{"formula": "RuGe", "sg": "P63/mmc", "xc": "GGA-PBEsol", "density [g/cm³]": 7.953, "mean distance to the nearest neighbour [Å]": 2.399, "lattice constant a [Å]": 4.156, "lattice constant c [Å]": 4.850, "shortest distance from Ru to another atom [Å]": 2.399}
{"formula": "yttrium scandium aluminum nitride YSc2Al2N5", "sg": "R3m, #160", "case": "at 6 GPa", "xc": "MS2", "calculated smallest direct gap [eV]": 1.560}
{"formula": "tungsten aluminum nitride WAlN2", "sg": "Pmm2, #25", "xc": "RPBE", "density of states within about 0.2 eV of the Fermi level [states/eV per atom]": 0.241, "mean Fermi velocity [10⁵ m/s]": 5.233}
{"formula": "sodium bromide Na2Br3", "sg": "R-3c, #167", "xc": "r2SCAN meta-GGA", "formation energy [eV/atom]": -1.3}
{"formula": "K4AgAuSbP", "sg": "Cm, #8", "xc": "HSE06@PBE", "calculated band gap [eV]": 1.6}
{"formula": "Y2Sc2InN5", "sg": "R3m", "xc": "LAK", "calculated smallest direct gap [eV]": 1.831}
{"formula": "Mg5Ge3H", "sg": "I4/mcm, #140", "xc": "PBE+D3(BJ)", "formation energy [eV/atom]": -0.2}
{"formula": "K2SnCl6", "sg": "P21/c", "case": "+0.8% biaxial strain in the (010) plane", "xc": "PET-OMat-S (machine-learned potential)", "energy relative to the unstrained cell [meV/atom]": 0.136, "mean in-plane stress, positive in tension [GPa]": 0.087}